Calculated properties

compound  space group  theory  result
orthorhombic HfNb2TiO8  Imm2  r²SCAN  lattice constant a 6.741 Å; lattice constant b 6.741 Å; lattice constant c 6.175 Å; density 6.393 g/cm³; mean distance to the nearest neighbour 2.018 Å; shortest distance between two atoms 1.999 Å
triclinic Tl2Se2O5  P1  HSE  calculated widest gap near the Fermi level 4.637 eV; calculated gap between filled and empty levels 4.637 eV